According to transition-state theory on rev-vdW-DF2//r²SCAN+rVV10, H2 adsorbed on β-Si3N4(0001) with 6.0 OH and 6.0 NH per nm², carrying the product of Ru(chd)(CO)3 → Ru(chd)(CO)2* + CO (1.50 nm² slab cell, gas phase at 10 Pa) (remark: not checked against measurements; the reference surface relaxed to a lower form; the slab has a lower form) has a log₁₀ of the equilibrium fractional surface coverage of the undissociated molecule at 250 °C, reactions excluded of -7.9.
At the transition-state theory on optB88-vdW//r²SCAN+rVV10 level, HfCl4 adsorbed on a full inhibitor layer of phenylphosphonic acid (bound by PhPO3H2 → PC6H6O3* + ½ H2; 4.7 per nm²), less one molecule per cell, on clean Cu(111) (1.48 nm² slab cell, gas phase at 10 Pa) (remark: not checked against measurements; it binds more strongly between the inhibitors; with estimated vibrations) shows a log₁₀ of the equilibrium fractional surface coverage of the undissociated molecule at 250 °C, reactions excluded of -6.5.
According to transition-state theory on rev-vdW-DF2//r²SCAN+rVV10, tris(methylcyclopentadienyl)yttrium adsorbed on a full inhibitor layer of aniline (bound by aniline + OH* → C6H6N* + H2O; 4.2 per nm²), less one molecule per cell, on amorphous HfO2 with 6.7 OH per nm² (1.19 nm² cell, gas at 10 Pa) (remark: not checked against measurements; one patch of a glass that a learned potential made; with estimated vibrations) has a log₁₀ of the equilibrium fractional surface coverage of the undissociated molecule at 250 °C, reactions excluded of -7.1.
At the transition-state theory on ωB97M-V//r²SCAN+rVV10 level, H2 adsorbed on methylated amorphous SiO2 (a model of SiOCH), with 2.8 Si-CH3 and 1.4 OH per nm², carrying the product of O-H* + Mo(C6H6)2 → O-Mo(C6H6)(C6H6·H)* (1.45 nm² cell, gas at 10 Pa) (remark: not checked against measurements; one patch of a glass that a learned potential made; the slab may have a lower form) shows a log₁₀ of the equilibrium fractional surface coverage of the undissociated molecule at 250 °C, reactions excluded of -7.5.